DFT results

## VMnPtGa [F-43m, no. 216]
DFT-r2SCAN results
permittivity at 633 nm (ε1): 15
permittivity at 633 nm (ε2): 20